Simulation summary

r2SCAN+rVV10 gives Zr5Sn4 (P63/mcm) a ρ × λ of 24.2 10⁻¹⁶ Ω m², a ρλ along the best axis of 15.8 10⁻¹⁶ Ω m², a (ρλ)_max (worst axis) of 32.9 10⁻¹⁶ Ω m² and a spin polarization of the current (negative for minority spin) of 0.00 %. DFT-r2SCAN gives the (100) surface of MnGa2Se4 (I-4) a γ_surf of 0.5 J/m^2. DFT-HSE06 gives LiSnCl3 (R3c) a theoretical Eg^dir of 4.74 eV, a theoretical fundamental gap including spin–orbit effects of 4.68 eV, a calculated density of 2.91 g cm⁻³ and an E_hull (compound itself excluded from the hull) of 7 meV per atom. Boltzmann equation in the hybrid HSE06, with Cu's mass set to 27 gives chalcopyrite copper aluminum disulfide (temperature: 300, mass of: Cu, mass: 27.0) a κC/(κP + κC) at T = 300 K (phonon BTE, HSE06, mass substitution on one element) of 1.84 %, a 4ph share of the total scattering rate of heat-carrying phonons at 300 K (HSE06 phonon BTE, mass substitution on one element) of 13.6 %, a median mean free path for heat conduction at 300 K from the phonon Boltzmann equation with HSE06 and a modified mass for one element of 156.0 nm, an a-axis lattice thermal conductivity at 300 K (BTE, HSE06, atomic mass of one element modified) of 10.80 W/mK, a lattice thermal conductivity along the b axis at 300 K from the Boltzmann transport equation in HSE06 with the atomic mass of one element changed of 10.80 W/mK and a c-axis κL at 300 K (HSE06, phonon BTE, one element's mass modified) of 11.62 W/mK.